| Crystal | System | Method | Remark | Lowest segregation energy relative to the same kind of site in bulk NiAl (negative if bound) [eV] |
|---|---|---|---|---|
| Cl substituting for Al at the Σ9 (221)[1-10] symmetric tilt grain boundary in CsCl-type NiAl | 1.35 solute atoms per nm² | r2SCAN meta-GGA | not checked against measurements; a lower structure may exist | -1.73 |